First-principles data

According to HSE06 ΔSCF on r2SCAN+rVV10 geometries, a Si atom (bonded to 2 C and 2 N, and to O of the surface) of intact adsorbed SiMe2(NMe2)2 on bare hexagonal La2O3(0001) (coverage 0.83 per nm²) (remark: not checked against measurements; a little less sure, as it converged slowly) has a Si 2p3/2 binding energy shift with respect to Si bound to 2 N and 2 C in gas-phase bis(dimethylamino)dimethylsilane of -0.89 eV. According to PBEsol ΔSCF on r2SCAN+rVV10 geometries, a Si atom (in SiH; bonded to H, and to 3 W of the surface) of the adsorbed product of the step SiH3(NiPr2) → SiH3* + NiPr2* on adsorbate-free W (110) facet (coverage 0.88 per nm²) (remark: not checked against measurements; the product may have lower forms) has a vacuum-referenced Si 2p3/2 BE shift (adsorbate-free substrate's work function added) from the gas-phase SiH₃(NiPr₂) value for Si with bonds to 3 H and N of -1.64 eV. At the HSE06 ΔSCF on r2SCAN+rVV10 geometries level, a Si atom (bonded to 3 O and C) of intact adsorbed (3-aminopropyl)triethoxysilane on dried a-SiO₂ with strained, exposed Si atoms and 1.4 free OH groups per nm² (coverage 0.69 per nm²) (remark: not checked against measurements; one small patch, and a learned potential made the glass; the surface is metastable, as it has a lower form) shows a core-level Si 2p3/2 binding-energy shift (relative to Si bonded to 3 O and C in gaseous APTES) of 0.95 eV. According to HSE06 ΔSCF on r2SCAN+rVV10 geometries, a Si atom (bonded to 3 H and Si; 2.7 Å above the adsorbate-free surface's top heavy atom) of intact adsorbed Si2H6 on fluorinated monoclinic HfO2(001), with 7.6 bridging F per nm² (coverage 0.95 per nm²) (remark: not checked against measurements; one of several forms of this termination; the surface is metastable, as it has a lower form) has a Si 2p3/2 binding energy shift relative to Si bonded to 3 H and Si in gas-phase Si₂H₆ of -0.51 eV.